Calculated properties

Formula, Space group, System, Method, Remark, Result
4H-SiC, -, "Zn-on-Si substitution, 4H polytype, charge 0, spin 1, on the hexagonal site of Si, about Cs symmetry, nucleus: C with 4 Si at 1.89 to 1.90 Å, 2.95 Å from the atom with the most spin", PBEsol on HSE06 geometries, -, isotropic ¹³C hyperfine coupling a 4.01 MHz; axial ¹³C hyperfine coupling b (A∥ = a + 2b) 2.52 MHz; net spin on the atom (in its Voronoi cell) 0.046 electrons
C, Fd-3m, "Mg on C's site, charge 0, spin 1, about C3v symmetry, nucleus: C with 4 C at 1.48 to 1.56 Å, 1.48 Å from the atom with the most spin, mean of 3 alike", HSE06, -, isotropic ¹³C hyperfine coupling a -8.15 MHz; axial ¹³C hyperfine coupling b (A∥ = a + 2b) 0.93 MHz; net spin on the atom (in its Voronoi cell) 0.000 electrons; net s spin on the atom (in its PAW sphere) -0.002 electrons; net p spin on the atom (in its PAW sphere) -0.005 electrons
diamond cubic Si, -, "complex formed by C in an interstitial position and Sn on a lattice site, charge +1, spin 1/2, about Cs symmetry, nucleus: C with 3 Si at 1.78 to 1.83 Å, part of the defect and with the most spin", DD-PBE0 on HSE06 geometries, "sensitive to the k-mesh; rough, as it's sensitive to the k-mesh", isotropic ¹³C hyperfine coupling a 39.2 MHz; axial ¹³C hyperfine coupling b (A∥ = a + 2b) 40.5 MHz
quartz (SiO₂), "P3₂21, trigonal", "complex formed by a C-on-Si substitution and a C-on-O substitution, charge +1, spin 1/2, about C1 symmetry, nucleus: C with 1 O at 1.33 Å, 1 C at 1.45 Å and 1 Si at 1.93 Å, part of the defect and with the most spin", r2SCAN on HSE06 geometries, in a test radical the isotropic part was over 25% off the all-electron value, isotropic ¹³C hyperfine coupling a 130 MHz; axial ¹³C hyperfine coupling b (A∥ = a + 2b) 62.1 MHz
zinc blende Si₀.₅Ge₀.₅, "F4̄3m, cubic", "C in an interstitial position, an ordered alloy, charge -1, spin 1/2, about Cs symmetry, nucleus: C with 2 Si at 1.78 Å and 1 Ge at 1.88 Å, part of the defect, 1.88 Å from the atom with the most spin", HSE06, "rough, as it's sensitive to the k-mesh", isotropic ¹³C hyperfine coupling a 2.72 MHz; axial ¹³C hyperfine coupling b (A∥ = a + 2b) 2.44 MHz
alpha-Al2O3, R-3c, "C on Al's site next to a vacancy of Al, charge -1, spin 1/2, about C1 symmetry, nucleus: C with 3 O at 1.28 to 1.29 Å, part of the defect, 2.88 Å from the atom with the most spin", HSE06, -, isotropic ¹³C hyperfine coupling a 0.00 MHz; axial ¹³C hyperfine coupling b (A∥ = a + 2b) 0.69 MHz; net spin on the atom (in its Voronoi cell) 0.000 electrons
cassiterite (SnO₂), -, "C-on-O substitution, charge -1, spin 1/2, about C2v symmetry, nucleus: C with 3 Sn at 2.06 to 2.08 Å, part of the defect and with the most spin", r2SCAN on HSE06 geometries, in a test radical the isotropic part was over 25% off the all-electron value, isotropic ¹³C hyperfine coupling a 161 MHz; axial ¹³C hyperfine coupling b (A∥ = a + 2b) 73.1 MHz